With r2SCAN, we obtain for C_i at the fcc Cu asymmetric Σ75 (3 4̄ 0)/(2 1̄1 10) GB (52.2° misorientation) (number 64 of 70 candidate sites, most stable first, ranked by a machine-learned force field, solute areal density 1.04 nm⁻²) (remark: not checked against measurements; may depend on the cell's size) a ΔE_seg (reference: solute at its most stable site in bulk Cu, negative = favourable) of -0.27 eV.